DFT results

At the DFT (PBEsol) level, a (0001) slab of Mo3Nb4V2 in P-3m1 (film thickness 16.3 Å) shows an electronic density of states near the Fermi level (within about 0.2 eV) of 0.886 states/eV per atom. At the HSE06 hybrid DFT level, a neutral vacant oxygen site (4-fold site) in Bi2CaO6Zr in R3 (30-atom supercell, referenced to the pure elements) shows a formation energy of 4.05 eV. At the DFT (PBEsol) level, a neutral H interstitial in Y8CTe3S3 in R-3m (30-atom cell, from the pure elements) shows a formation energy of -0.65 eV. At the r2SCAN+D3(BJ) level, a (001) slab of BrCsO4 in I41/amd (film thickness 18.5 Å) shows an ionisation energy of 7.65 eV.